* wurtzite aluminum nitride in P63mc, No. 186, Be_Al–Sc_Al complex, charge +1, spin 1, about C1 symmetry, nucleus: Be with 3 N at 1.67 to 1.71 Å, part of the defect, 2.57 Å from the atom with the most spin: DD-PBE0 on HSE06 geometries ⁹Be Fermi contact parameter 3.82 MHz, axial hyperfine constant (A∥ − a_iso)/2 of the ⁹Be nucleus -0.37 MHz, ⁹Be quadrupole coupling constant 1.97 MHz, local spin population from Voronoi analysis 0.006 electrons